First-principles data

r2SCAN+rVV10//rev-vdW-DF2 predicts that SiHI2 adsorbed on Si-terminated CoSi2(111) precovered with 4.0 (Cp) per nm² (1.49 nm² cell) (remark: the same calculation in rev-vdW-DF2 missed its lab check on clean surfaces; the layer rearranges into a higher form than its reference, and a lower one may exist; an adsorbed state may be short-lived; the clean surface's cell may differ in width) has a change in adsorption energy relative to the clean surface (positive = weaker binding) of 1.62 eV.